Computed values

According to DFT-LDA, CuAg2Mg4 in R-3m has a density of states within about 0.4 eV of the Fermi level of 0.319 states/eV per atom.

According to PBEsol+SOC, Al6Zn2Sr in P4/mmm has a density of states within about 0.4 eV of the Fermi level of 0.416 states/eV per atom.